Simulation summary

We ran r2SCAN ΔSCF on r2SCAN+rVV10 geometries on a surface Zn atom (bonded to 4 O; 1.3 Å below the adsorbate-free surface's top heavy atom; one of 2 alike) beside the adsorbed product of the step O-ZnEt* + N2O → O-Zn(OEt)* + N2 (earlier: ZnEt2 binds at O-H and loses Et as C2H6) on hydroxylated wurtzite ZnO(0001), with 5.6 bridging OH per nm² (coverage 0.92 per nm²) (remark: its lab check passed, but had no case like this; the slab has an unscreened polarization field; the slab's own field lowers the top's lines by roughly 0.2 eV against the substrate's; its calibration, in a metal, may not carry over; the product may have lower forms) and found that its binding energy Eb of the zinc 2p3/2 level with respect to the vacuum level of the surface without adsorbates (calibrated to one measured line) is 1024.45 eV.